Calculated properties

BiIn2SbTe6 in Cm, neutral Cu interstitial, 30-atom cell, from the pure elements | PBEsol+D3(BJ) (remark: doubtful: it includes the strain energy of another functional's geometry) | formation enthalpy: 0.27 eV
BiLaO2I2 in P4mm | r2SCAN+D3(BJ) | threshold energy for strong absorption (10 per micrometer): 3.378 eV | power reflection coefficient at 589 nm: 20.96 % | refractive index at 589 nm: 2.689 | optical extinction coefficient at a wavelength of 589 nm: 0.000 | refractive index at 193 nm: 1.716 | optical extinction coefficient at a wavelength of 193 nm: 1.411
Ba2ThCu2Se5 in C2/m, (010) surface, 8.4 Å film | r2SCAN+D3(BJ)-ATM | calculated minimum direct energy gap: 1.234 eV
CsCl-type OsSi | DFT-r2SCAN | unit-cell parameter a: 2.935 Å; vs experimental value: a = 2.963 Å (CsCl type)
ThCr2Si2-type SrCo2Si2 in I4/mmm | HSE12s | average DOS within approximately ±0.4 eV of the Fermi level: 0.231 states/eV per atom
ScYSe2 in R3m, (11-20) surface plane, t_film = 7.6 Å | r2SCAN+SOC (remark: doubtful: it includes the strain energy of another functional's geometry) | γ_surf: 1.02 J/m^2
Al7Ni4Pt3 in P4/mmm, Ga-on-Al substitution (Ga_Al) (site 4 of 4), x_Ga = 3.57% | BLYP | average DOS within approximately ±0.4 eV of the Fermi level: 0.390 states/eV per atom
AlCuIrHf in F-43m, (110) surface plane, t_film = 6.6 Å | DFT-r2SCAN | work function: 4.17 eV
Al2CuNi in Fm-3m | PET-OMat-S (machine-learned potential) (remark: without LO-TO splitting) | ω_max(Γ): 303 cm^-1
ScSbO4 in I41md, neutral Sb vacancy (V_Sb), 24-atom simulation cell, with respect to the elemental phases | DFT-r2SCAN | formation enthalpy: 13.30 eV
Co4PdAl5 in P4/mmm | HISS | calculated band-gap energy: 0.00 eV
BiCuSrSe3 in P21/m, (010) surface plane, t_film = 8.2 Å | DFT-PBEsol | γ_surf: 0.49 J/m^2
TaAl6 in I4/mmm, (101) surface, 8.4 Å film | DFT-PBEsol | γ_surf: 1.53 J/m^2
Sb4As2SeS2 in C2/m | HLE17 | average DOS within approximately ±0.4 eV of the Fermi level: 0.135 states/eV per atom
Fr2GeP2 in Ibam, neutral Ge antisite on the P site (Ge_P), 30-atom simulation cell, with respect to the elemental phases | r2SCAN+D3(BJ)-ATM | formation enthalpy: 1.31 eV
BaRh2Si2 in P21/c, Co substituting for Rh (site 2 of 2), 6.25% Co | DFT-r2SCAN | average DOS within approximately ±0.4 eV of the Fermi level: 0.319 states/eV per atom
ZrFe2O5 in Cmcm, neutral O vacancy (V_O) (next to 3 Fe and 1 Zr), 48-atom host supercell | DFT-PBEsol (remark: doubtful: the moment doesn't fit the electron count, so bands are partly filled on this k-mesh) | total spin magnetic moment of the cell: 0.767 Bohr magnetons | maximum local spin moment: 3.700 Bohr magnetons
W2Co4SiGe3 in Amm2 | DFT-r2SCAN | density: 10.84 g/cc | mean nearest-neighbour distance: 2.318 Å | unit-cell parameter a: 5.057 Å | lattice parameter b: 5.055 Å | c-axis length: 10.18 Å | mean separation ⟨d⟩ between silicon and its 5 closest neighbors: 2.221 Å
ZnTi3O in Cmcm, neutral O vacancy (V_O), 30-atom simulation cell, with respect to the elemental phases | DFT-HSE06 (remark: doubtful: it includes the strain energy of another functional's geometry) | formation enthalpy: 5.94 eV
SnAg4La in F-43m, neutral La vacancy (V_La), 24-atom host supercell | AM05 | average DOS within approximately ±0.4 eV of the Fermi level: 0.303 states/eV per atom
AgHfSc in Pnma, (001) surface plane, t_film = 12.0 Å | WC | average DOS within approximately ±0.2 eV of the Fermi level: 1.704 states/eV per atom
CuCo2Ti3, (110)-oriented slab, t ≈ 8 Å, outermost Co atoms replaced with Rh | DFT-r2SCAN (remark: doubtful) | work function: 4.26 eV
ZnRhSr, (100)-oriented slab, ~9 Å thick, indexed on the ordered crystal's axes, outermost Rh replaced by Co | HSE12s | calculated band-gap energy: 0.00 eV
W4Se5Te3 in P3m1, P-on-Se substitution (P_Se) (site 3 of 5), x_P = 6.67% | r2SCAN+D3(BJ) | unit-cell parameter a: 3.387 Å | c-axis length: 26.76 Å | mean distance between the dopant and its 3 nearest neighbours: 2.393 Å | volume change per atom: -0.560 %